Simulation summary

Calculations on TaTiW2 (space group F-43m, cubic) with GGA-PBEsol yield an E_f of 0.0 eV per atom.

Calculations on CuZn3SbO6 (space group R-3c, rhombohedral) with GGA-PBE yield a mean atomic volume of 13 Å³/atom.